MACE-MPA-0 (machine-learned potential) run on scandium zinc aluminum oxide ScZnAlO4 (R3m, no. 160) finished: formation energy from the elements = -2.88 eV per atom
PET-OMat-S (machine-learned potential) run on Ba2Ir2Zn (Immm) finished: lowest optical phonon frequency at Γ (imaginary shown as negative) = 50.92 cm-1
HLE17 run on Y5Ta2O12 (C2/m) (remark: doubtful: a missing or small moment may come from starting with too little spin, or none) finished: density of electronic states g(E) within roughly 0.4 eV on either side of the Fermi level = 0.076 states/eV per atom
r²SCAN+SOC run on Al4NP2Sb (P-4m2), +1.6% biaxial strain in the (110) plane finished: E_strained − E_unstrained = 4.624 meV/atom, average in-plane normal stress (+ tensile, − compressive) = 2.370 GPa
DFT-PBEsol run on intermetallic W3Ir (Pm-3n, no. 223) finished: density of electronic states g(E) within roughly 0.2 eV on either side of the Fermi level = 0.944 states/eV per atom, polycrystalline shear modulus in the Voigt-Reuss-Hill approximation = 143.1 GPa, E_VRH = 376.0 GPa, c11 = 643.6 GPa, c12 = 183.9 GPa, c44 = 103.1 GPa
DFT-r2SCAN run on perovskite LiNiH3 finished: a = 3.218 Å, density = 3.423 g/cm³, mean distance to the closest neighbouring atom = 1.742 Å
DFT-HSE06 run on scandium aluminum nitride Sc2AlN3 (Immm, no. 71), P = 4 GPa finished: calculated energy gap = 1.54 eV
DFT-PBEsol run on intermetallic Y2CuSn (P4/mmm, no. 123) finished: cell volume per atom = 23.2 A^3/atom
DFT-PBEsol run on ordered Hf0.5Zr0.25Ti0.25O2 (Cmm2, no. 35) finished: polycrystalline shear modulus in the Voigt-Reuss-Hill approximation = 104.2 GPa, E_VRH = 270.3 GPa, ν (Hill average) = 0.298, polycrystalline P-wave velocity = 7.069 km s⁻¹, polycrystalline transverse sound velocity = 3.793 km s⁻¹
DFT-PBEsol run on Cs4TlCl5 (I4), -1.2% uniaxial strain along [100] finished: cell volume per atom = 39.0 A^3/atom
MACE-MPA-0 (machine-learned potential) run on tetragonal Fe2B, P = 8 GPa finished: lowest optical phonon frequency at Γ (imaginary shown as negative) = 87.44 cm-1
PET-MAD-S 1.6 (machine-learned potential) run on In5PAs4 (Imm2) finished: elastic-constant Debye temperature TD = 236.1 K
r²SCAN+D3(BJ) run on GeSiC2 (P-6m2), -1% uniaxial strain along [11-20] finished: E_strained − E_unstrained = 2.159 meV/atom, tension-positive uniaxial stress = -4.555 GPa
DFT-PBEsol run on intermetallic W5Ag (Cmmm, no. 65) finished: cell volume per atom = 15.9 A^3/atom
DFT-PBEsol run on ordered ZnSe0.2Te0.8 (Imm2, no. 44) finished: calculated energy gap = 1.03 eV
DFT-PBEsol run on strontium aluminum telluride SrAl2Te4 (I422, no. 97) finished: lowest optical phonon frequency at Γ (imaginary shown as negative) = 37.16 cm-1, average high-frequency dielectric constant = 8.062, static refractive index n(0) averaged over directions = 2.839